First-principles data

AlPSb₂Te₅ (#156) / rev-vdW-DF2 / cell parameter a: 4.214 Å / c: 16.86 Å / theoretical density: 6.015 g/cm³ / ⟨dNN⟩: 2.940 Å
Co₃IrSi₄ (#146) / DFT (LDA) (remark: doubtful: it includes the strain energy of another functional's geometry) / E_f: -0.73 eV atom⁻¹